DFT results

At the PET-OMat-S (machine-learned potential) level, Li2Ga2S2TeSe (space group #1) shows a ΔH_mix relative to LiGaSTe (Cc) and LiGaSSe (Cc) of 5.016 meV/atom. At the B3LYP+SOC level, Li4Ga4S4Te3Se (space group #1) (remark: doubtful: it includes the strain energy of another functional's geometry) shows a ΔH_mix relative to LiGaSTe (Cc) and LiGaSSe (Cc) of 5.415 meV/atom.